Crystal & Symmetry & Case & Theory & Isotropic part of the ¹⁷O hyperfine tensor [MHz] & b(¹⁷O) in A∥ = a + 2b [MHz] & ¹⁷O nuclear quadrupole coupling e²Qq/h [MHz] & net spin within the atom's Voronoi cell [electrons] \\
\hline
monoclinic HfO$_{2}$ & - & Mo at the Hf position ($\mathrm{Mo_{Hf}}$), charge +1, spin 1/2, about C1 symmetry, nucleus: O with 1 Mo at 2.05 Å and 3 Hf at 2.18 to 2.29 Å, 2.05 Å from the atom with the most spin & DD-PBE0 on HSE06 geometries & 0.73 & -3.74 & -2.70 & 0.018 \\
quartz (SiO$_{2}$) & P3$_{2}$21 & Sn-vacancy pair ($\mathrm{Sn_{Si}}$–$\mathrm{V_{O}}$), charge -1, spin 1/2, about C1 symmetry, nucleus: O with 2 Si at 1.61 to 1.62 Å, 3.35 Å from the atom with the most spin & PBEsol on HSE06 geometries & -15.9 & -1.24 & -5.30 & 0.027 \\